Computed values

| Compound | Case | Theory | Remark | E_seg at the most stable site (reference: most stable site in bulk W, negative = bound) [eV] |
|---|---|---|---|---|
| B at the grain boundary of a Σ13 (510)[001] symmetric tilt bicrystal of bcc W | 1.3 solute atoms per nm² | RPBE | the same calculation in r2SCAN missed its lab check | -4.37 |